First-principles data

## ordered Ge0.875Si0.125 (P3m1), uniaxial strain ∥ [11-20]: -2.25%, transverse dimensions constant
GFN1-xTB (tight binding) results
E(ε) − E(0): 4.607 meV atom⁻¹
stress along the uniaxial loading direction (positive for tension): -2.847 GPa